{"compound": "ordered AlAs0.4Sb0.6(100) slab", "space_group": "#119", "system": "slab thickness = 4.2 Å", "method": "HSE", "computed bandgap [eV]": 1.98}
{"compound": "BiSbNb2Cl16", "space_group": "#5", "method": "HSE06@PBE", "computed bandgap [eV]": 2.71}
{"compound": "wurtzite cadmium selenide(10-10) slab", "system": "slab thickness = 7.4 Å", "method": "HSEsol", "computed bandgap [eV]": 2.22, "expt.": "bulk CdSe (P63mc): band gap 1.74 eV (300 K)"}
{"compound": "ferroelectric lithium niobate(11-20) slab", "space_group": "#161", "system": "slab thickness = 5.2 Å", "method": "HSE06@PBE", "computed bandgap [eV]": 5.29, "expt.": "bulk LiNbO3 (R3c): optical gap 3.85 eV (single crystal, congruent composition, absorption edge at 322 nm)"}